[r2SCAN+rVV10] Cd2Sn2AsP3 (C2): shear modulus = 30 GPa, Young's modulus = 77 GPa